| Formula | Space group | Theory | net magnetization [Bohr magnetons per atom] |
|---|---|---|---|
| GdFrS2 | R-3m | r²SCAN+rVV10 | 0.00 |
| Sc3Y | Pmmn | r2SCAN | 0.69 |
| Mn3Sn5Cl16 | P1 | r²SCAN+U+rVV10 | 0.00 |
| TiCsI2Cl | Cmcm | r²SCAN+U+rVV10 | 0.00 |
| SnGaCr4N2 | P-6m2 | r2SCAN | 0.00 |
| AmInBaO4 | P2_1/c | r2SCAN | 0.86 |
| Mg3Sc2Ca | P4/mmm | r2SCAN | 0.00 |
| AgYLa4 | P4/mmm | r2SCAN | 0.07 |
| Al11Ba28 | Imm2 | r2SCAN | 0.04 |
| NiAgRbCl6 | P312 | r²SCAN+U+rVV10 | 0.00 |
| Ti3Sc | Pmmn | r2SCAN | 0.00 |
| Np2UK2Te6 | C2/m | r²SCAN+rVV10 | 0.91 |
| CuLi2Cl4 | C2/m | r²SCAN+U | 0.00 |
| RuLaBN | P4/nmm | r2SCAN | 0.00 |
| Cr2LiRb3Br9 | P-3m1 | r²SCAN+U+rVV10 | 0.47 |
| RbAc2IrO8 | P2/m | r2SCAN | 0.00 |